Computed values

NiCu2Zn3 [P-3m1]; r2SCAN; formation energy -0.1 eV/atom
Ba2IrGa [#11]; r2SCAN; formation energy -0.4 eV/atom
CaLu2O4 [Fd-3m]; r2SCAN; formation energy -3.6 eV/atom
LiPt [#221]; r2SCAN+rVV10; formation energy -0.5 eV/atom
Pb2GeClF5 [Cm]; HSE06+D3; formation energy -2.1 eV/atom
Zn2GeS4 [I-42m]; r2SCAN; formation energy -0.7 eV/atom
CsLiO [#129]; r2SCAN+rVV10; formation energy -1.6 eV/atom
TmPdIn [P-62m]; r2SCAN; formation energy -0.9 eV/atom